{"formula": "zinc-blende GaAs", "sg": "F-43m", "case": "C on As's site next to Se on As's site, charge 0, atom: Se with 4 Ga at 2.54 to 2.69 Å, part of the defect", "xc": "HSE06 ΔSCF on r2SCAN geometries", "remark": "such values missed their lab check, which had only other elements; one k-point can split like atoms by about 0.3 eV", "core-level Se 3d binding-energy shift (relative to Se on As's site at charge +1) [eV]": -0.35}
{"formula": "non-crystalline SiOCN with 11 atom % H (represented by Si40O40N18C10H14)", "case": "reaction Si-C + H2S → Si-SH + H-C of one molecule with one Si-C bond, at one 1.98 Å Si–C bond chosen for both a low-energy transition state and a low-energy product, with the attacked Si bonded to 2 O, 1 N and 1 C and the leaving C bonded to 2 H and 2 Si at 97°, 109° and 140° to the bond", "xc": "PBE0-D3(BJ) on r2SCAN+rVV10 geometries", "remark": "the same calculation in r2SCAN+rVV10 missed its lab check on reaction energies; the glass is a bond-switching model; includes a lasting rearrangement of the glass", "reaction energy (from the free gas and the empty glass, negative if favourable) [eV]": -2.70}
{"formula": "pristine C54 TiSi2(001)", "case": "O atom (bonded to Si and Ti of the surface) of reacted Co(CO)3(NO) (split into C3CoO3 (on Si and Ti), N (on Si and Ti) and O (on Si and Ti)), adsorbate coverage of 0.64 per nm²", "xc": "RPBE ΔSCF on r2SCAN+rVV10 geometries", "remark": "its lab check passed, but had no case like this; the thin slab distorts; the surface is metastable, as it has a lower form; other products may be lower", "core-level O 1s binding energy (from the Fermi level, calibrated to one measured line) [eV]": 530.05}
{"formula": "ordered GeSe0.25S0.75", "sg": "P-1", "case": "Pt_Ge, ordered alloy, Wyckoff 2i, site coordination 2 S + 1 Se, d_avg = 2.48 Å", "xc": "DD-RSH-CAM", "remark": "spin-orbit coupling matters here, and is left out; less sure for a partly filled d or f shell", "transition level above valence band (0/-2) [eV]": 0.86, "transition level below conduction band (0/-2) [eV]": 0.71}
{"formula": "HfF4(100)", "case": "reaction Hf* + 4 F* + 4 CH3COOH(g) → Hf vacancy + Hf(CH3COO)4(g) + 4 HF(g) at a top Hf atom (originally bonded to 6 F), A = 1.52 nm² per surface cell", "xc": "ωB97M-V//r2SCAN+rVV10", "remark": "r2SCAN+rVV10 missed its lab check on which materials etch", "overall reaction energy per atom removed [eV]": 3.82}
{"formula": "baddeleyite-type hafnium oxide", "case": "La_Hf-W_Hf pair, charge -2, spin 3/2, about C1 symmetry, nucleus: Hf with 7 O at 2.03 to 2.27 Å, 3.35 Å from the atom with the most spin", "xc": "r2SCAN on HSE06 geometries", "remark": "hardly checked against measurements for such a metal; the isotropic part lacks core polarization", "isotropic ¹⁷⁷Hf hyperfine coupling a [MHz]": 5.33, "axial ¹⁷⁷Hf hyperfine coupling b (A∥ = a + 2b) [MHz]": -0.22}
{"formula": "amorphous InGaZnO4 with a surface OH density of 6.9 nm⁻²", "case": "C atom (in C2H6AlO; bonded to 2 H, C and Al) of the adsorbed product of the step O-AlEt2* + H2O → O-AlEt(OH)* + C2H6 (earlier: AlEt3 monomer binds at O-H and loses Et as C2H6), adsorbate coverage of 0.86 per nm²", "xc": "PBEsol ΔSCF on r2SCAN+rVV10 geometries", "remark": "its lab check passed, but had no case like this; one small patch, and a learned potential made the glass; the surface is metastable, as it has a lower form; the product may have lower forms", "core-level C 1s binding energy (from the vacuum level of the adsorbate-free surface, calibrated to one measured line) [eV]": 287.96}
{"formula": "the aqueous cleavage of the Zn-O bond of Zn(OH)(H2O)2-OIn(OH)2(H2O) (a cluster model of an oxide of In, Ga, Zn or Sn, such as IGZO or ITO) by HCl", "case": "3 further explicit waters, etchant at 1 mol/L, its parts already together, a path on which the metal first binds the new group", "xc": "ωB97M-V/SMD//B3LYP-D4", "remark": "this method missed its lab check; the change with temperature is unreliable; the metal has fewer neighbors than in many solids, so may react far more easily than its film; the metal may hold too few waters; ωB97M-V's barriers on metals are below measured ones; forms with a further bridge, which can be much lower, were left out", "Gibbs energy barrier at 80 °C (largest rise from the reactants or any minimum reached first) [kJ/mol]": 41.2, "log10 of the Eyring rate per bond in s⁻¹ (80 °C, 1 mol/L of preassociated etchant)": 6.8}
{"formula": "a-InGaZnO (In:Ga:Zn = 2:1:1)", "case": "O atom (neighbours In at 2.04 Å (which has 4 O), Zn at 2.07 Å (4 O), In at 2.10 Å (6 O), In at 2.11 Å (6 O)), quenched structure 7, no defects, broadening of 1 eV, energy axis shifted so the ZnO peak matches experiment", "xc": "r2SCAN with half a core hole", "remark": "not checked against measurements; a learned potential made the glass", "peak cross-section of the O K-edge absorption (1st of 3 peaks) [Mb]": 0.88, "peak cross-section of the O K-edge absorption (2nd of 3 peaks) [Mb]": 1.06, "peak cross-section of the O K-edge absorption (3rd of 3 peaks) [Mb]": 0.47}
{"formula": "Zn substituting for Si near the a-SiO2/a-InGaZnO4 interface", "case": "at a depth of 5.7 Å in amorphous SiO2 from interface 2, 4-fold coordinated by O", "xc": "HSE06", "remark": "one site in one model", "net spin moment (charge state 0) [μB]": 0.00, "length of the Zn atom's shortest bond, to O (charge state 0) [Å]": 1.750, "intrinsic atomic orbital (IAO) charge of the Zn atom (charge state 0) [e]": 1.50}
{"formula": "amorphous In-Zn-O with In:Zn = 1:1", "case": "Zn atom (bonded to 4 O; 3.77 Å from the defect) at an O vacancy (charge 0; the missing O was bonded to 3 In; nearest metals In at 2.0 Å, In at 2.3 Å, In at 2.6 Å, Zn at 3.2 Å and Zn at 3.3 Å)", "xc": "LAK on r2SCAN geometries", "remark": "such values missed their lab check; a learned potential made the glass; it may ionize in a larger cell", "quadrupole coupling C_Q of ⁶⁷Zn [MHz]": 21.1}
{"formula": "4H-silicon carbide", "case": "Mg_Si-Ti_Si pair, 4H polytype, charge -2, on the Si site with 4 C at 1.88 to 1.89 Å, atom: Ti with 4 C at 1.91 to 2.04 Å, part of the defect", "xc": "HSE06 ΔSCF on r2SCAN geometries", "remark": "such values missed their lab check, which had only other elements", "core-level Ti 2p binding-energy shift (relative to Ti on Si's site at charge 0) [eV]": -1.13}
{"formula": "O-site C with added H close to the a-HfO2/a-InGa3Zn2O8 interface", "case": "distance from interface 1 into the amorphous InGa3Zn2O8: 1.9 Å", "xc": "HSE06", "remark": "one site in one model; includes a wider rearrangement of the stack; a lower state of another sort isn't counted; its depth differs with its charge; not checked against measurements", "binding energy (positive if bound) relative to a free H atom (charge +3 before and after) [eV]": 2.62}
{"formula": "amorphous In-Ga-Zn oxide (In:Ga:Zn = 2:1:3)", "case": "H atom (neighbours Zn at 1.61 Å (which has 4 O), Zn at 1.96 Å (4 O), In at 2.43 Å (3 O); nearest O at 2.45 and 2.70 Å) at an O vacancy holding one H (charge -1; as H on metal; the missing O was bonded to 2 In, 1 Ga and 1 Zn; nearest metals In at 1.8 Å, In at 2.2 Å, Ga at 2.4 Å, Zn at 2.8 Å and Zn at 3.4 Å)", "xc": "HSE06 on r2SCAN geometries", "remark": "such values missed their lab check, which had only other elements; a learned potential made the glass; it may ionize in a larger cell; metals trap two of the electrons, and in HSE06 such forms are almost never as stable as charge +1; includes a lasting rearrangement of the glass", "quadrupole coupling C_Q of ²H [MHz]": 0.052, "field-gradient asymmetry η": 0.34}
{"formula": "surface reaction pentane-2,4-dionate(a) → CH3CCHC(CH3)O(a) + O(a) over Al/Ru-terminated RuAl(110)", "case": "acac: acetylacetonate", "xc": "harmonic transition-state theory on optB88-vdW//rev-vdW-DF2", "remark": "the same calculation in rev-vdW-DF2 missed its lab check on barriers", "log10 of the forward rate constant in s⁻¹ (200 °C)": 8.9, "log10 of the forward rate constant in s⁻¹ (300 °C)": 9.6, "log10 of the forward rate constant in s⁻¹ (400 °C)": 10.2, "log10 of the backward rate constant in s⁻¹ (300 °C, per site at unit coverages)": 4.0}
{"formula": "formation of adsorbed acetylacetone (Hacac) from Ir(acac)* and H* on iridium (211), leaving Ir*", "case": "Hacac: acetylacetone (enol), acac: acetylacetonate", "xc": "harmonic transition-state theory on RPBE//rev-vdW-DF2", "remark": "the saddle is only one stage's, and another may be higher; DFT didn't follow the whole path", "log10 of the forward rate constant in s⁻¹ (200 °C, per site at unit coverages)": -3.0, "log10 of the forward rate constant in s⁻¹ (300 °C, per site at unit coverages)": -0.1, "log10 of the forward rate constant in s⁻¹ (400 °C, per site at unit coverages)": 1.8, "log10 of the backward rate constant in s⁻¹ (300 °C, per site at unit coverages)": 5.2}
{"formula": "diffusion of the pair of substitutional Sb and a vacancy on Si sites along the Σ5 (310)[001] symmetric tilt grain boundary in fluorite CoSi2", "xc": "RPBE", "remark": "not checked against measurements; a lower path may exist", "migration barrier (along [001]) [eV]": 2.27, "migration barrier (along [1-30]) [eV]": 2.38, "migration barrier in the easiest direction minus the bulk's [eV]": 0.72, "migration barrier in the easiest direction minus the bulk's, plus the segregation energy [eV]": -1.31}
{"formula": "Al(N(CH3)2)3 adsorbed on Al/Sc-terminated Al3Sc(111) precovered with 2.5 (Cp) per nm²", "case": "lateral cell area: 2.03 nm²", "xc": "optB88-vdW//rev-vdW-DF2", "remark": "the same calculation in rev-vdW-DF2 missed its lab check on clean surfaces; the surface itself rearranges", "adsorption energy (negative if bound) [eV]": -1.25, "change in adsorption energy from the clean surface (positive if weaker) [eV]": 0.88}
{"formula": "amorphous SiO2 with 4.1 OH per nm²", "case": "reaction O-H* + O-TiI3* → (O)2TiI2* + HI (later ligand exchange; following O-H* + TiI4 → O-TiI3* + HI; the grafted Ti is bonded to one O and one OH of the surface), 1.45 nm² cell", "xc": "RPBE//r2SCAN+rVV10", "remark": "r2SCAN+rVV10 missed its lab check on barriers; one patch of a glass that a learned potential made", "activation barrier [eV]": 0.36, "reverse barrier (from the adsorbed products) [eV]": 0.45}
{"formula": "Ru(0001) (clean surface)", "case": "surface Ru atom (bonded to 9 Ru, and to 2 C and Mo of the adsorbate; 0.1 Å above the adsorbate-free surface's top heavy atom) beside intact adsorbed Mo(C6H6)2, adsorbate coverage of 0.99 per nm²", "xc": "r2SCAN on r2SCAN+rVV10 geometries", "remark": "partly dissociated, with a bond stretched by over 18%; at best metastable, as a reacted form is lower", "Bader charge of Ru (ground state) [e]": 0.08, "Bader charge of Ru (with the core hole, counting its charge) [e]": -0.21}
{"formula": "CuAu-ordered Ga0.5Al0.5As", "case": "Nb_Ga, ordered alloy", "xc": "r2SCAN with HSE06 band edges", "remark": "such peaks were too low in GaN", "emission peak if radiative (electron capture at charge +1) [eV]": 1.16}
{"formula": "barium fluoride", "sg": "Fm-3m", "case": "cubic fluorite phase, [100] tensile loading, zero lateral and shear stresses", "xc": "PBEsol", "remark": "the same calculation in r2SCAN missed its lab check; in r2SCAN an instability sets in before the peak", "ideal tensile strength (first peak of the true stress) [GPa]": 29.4}
{"formula": "the gas-phase reaction VI2 → VI + I", "xc": "a collision-limit estimate on CCSD(T)//PBE0-D3(BJ)", "remark": "not checked against measurements; the program warned about an electronic state; a large T1 diagnostic", "log10 of an upper bound on the high-pressure rate constant in s⁻¹ (200 °C)": -20.7, "log10 of an upper bound on the high-pressure rate constant in s⁻¹ (300 °C)": -14.2, "log10 of an upper bound on the high-pressure rate constant in s⁻¹ (400 °C)": -9.6}
{"formula": "amorphous In-Ga-O with In:Ga = 2:1", "case": "O atom (bonded to 2 In and 1 Ga; 3.34 Å from the defect) at interstitial H (charge +1; as a hydroxyl; nearest metals Ga at 2.3 Å, In at 2.4 Å, Ga at 2.6 Å, In at 3.0 Å and In at 3.4 Å)", "xc": "LAK on r2SCAN geometries", "remark": "such values missed their lab check; a learned potential made the glass", "quadrupole coupling C_Q of ¹⁷O [MHz]": 4.32}
{"formula": "amorphous Ga-Zn-O with Ga:Zn = 1:2", "case": "O atom (neighbours Ga at 1.93 Å (which has 4 O), Zn at 1.95 Å (4 O), Zn at 2.00 Å (4 O), Zn at 2.11 Å (5 O); 1.43 Å from the defect) at an O vacancy (charge +2; the missing O was bonded to 1 Ga and 3 Zn; nearest metals Ga at 1.8 Å, Zn at 2.2 Å, Zn at 2.3 Å, Zn at 2.3 Å and Zn at 3.1 Å), 1 eV smearing, energy calibration from the experimental ZnO peak position", "xc": "r2SCAN with half a core hole", "remark": "not checked against measurements; a learned potential made the glass", "peak cross-section of the O K-edge absorption (1st of 3 peaks) [Mb]": 1.26, "peak cross-section of the O K-edge absorption (2nd of 3 peaks) [Mb]": 1.18, "peak cross-section of the O K-edge absorption (3rd of 3 peaks) [Mb]": 0.58}
{"formula": "parallel bilayer GaSe-type AlSe, AbbA BccB to AbbA CaaC sliding pathway", "case": "stacking listed bottom to top, anions in uppercase", "xc": "r2SCAN+rVV10", "remark": "not checked against measurements", "change in the electrostatic potential step (vacuum above minus below) [mV]": -3.9, "switchable 2D polarization (half the magnitude of the change in the vertical dipole per area) [pC/m]": 0.017, "interlayer binding energy [meV/Å²]": 14.10, "sliding barrier [meV per unit cell]": 12.20, "sliding barrier per area [meV/Å²]": 1.007, "peak interlayer shear stress [MPa]": 237}
{"formula": "intermediate in the aqueous cleavage of the Ge-F bond of Ge(OH)3-F by HF with H3O⁺", "case": "3 further explicit waters, etchant at 1 mol/L, its parts already together, associative path; at this point: adduct", "xc": "B3LYP-D4/C-PCM", "Ge-F distance (bond to the leaving group) [Å]": 1.837}
{"formula": "a-InGaZnO (In:Ga:Zn = 5:1:3)", "case": "O atom (bonded to 3 In and 1 Zn; 3.13 Å from the defect) at an O vacancy with one H 2.5 Å away (charge -1; as H on metal; the missing O was bonded to 2 In, 1 Ga and 1 Zn; the metals nearest to the vacant site are In at 1.8 Å, In at 1.9 Å, In at 2.7 Å, In at 3.3 Å and Ga at 3.6 Å)", "xc": "r2SCAN", "remark": "not checked against measurements; a learned potential made the glass; it may ionize in a larger cell; metals trap two of the electrons, and in HSE06 such forms are almost never as stable as charge +1; without the cell's charged background, about 0.2 eV higher per unit of positive charge; with the core hole its sign may differ", "initial-state O 1s binding-energy shift (relative to its element's mean in the defect-free film) [eV]": 0.50, "initial-state O 1s binding-energy shift (relative to the same atom without the defect) [eV]": 0.03}
{"formula": "H2O* on F-precovered Rh(111), 11.9 F nm⁻²", "case": "lateral cell area: 1.01 nm²", "xc": "rev-vdW-DF2", "net Bader charge on the adsorbate [e]": 0.24, "work function change on adsorption [eV]": -0.35, "highest harmonic wavenumber of the adsorbate [cm-1]": 3191}
{"formula": "silver", "sg": "Fm-3m", "case": "free-standing (111) slab, 0.71 nm thick,, slab of 3 atomic layers, ordered F adlayer (6.9 atoms/nm²) on the top surface", "xc": "RPBE on rescaled r2SCAN geometries", "remark": "not checked against measurements", "adsorption energy per F atom (against ½ F2, negative if bound, without zero-point energy) [eV]": -2.21}
{"formula": "TaC/Zn0.67Mg0.33O/TaC stack in short circuit ((0001)-oriented wurtzite film, C-terminated (111) electrodes)", "case": "8-cation-layer film, minority cations ordered in zigzag chains, NaCl-type TaC electrodes strained to the film's lattice, monodomain, sharp interfaces", "xc": "r2SCAN+rVV10", "remark": "not checked against measurements; a band edge is near the Fermi level in r2SCAN+rVV10, so carriers may spill into the film", "out-of-plane zero-field polarization of the structure in the film's middle (counted from the layered hexagonal structure) [μC/cm²]": 87.4, "electric displacement field in the film's middle [μC/cm²]": 91.3}
{"formula": "antipolar orthorhombic (Pbca) Hf0.5Zr0.5O2 with Gd on 12.5% of the cation sites and F on 6.25% of the anion sites", "case": "stress-free, one quasi-random Hf14Zr14Gd4O60F4 cell", "xc": "HSE06 on r2SCAN+rVV10 geometries", "remark": "not checked against measurements", "energy relative to the polar Pca21 phase [meV per formula unit]": -7.1}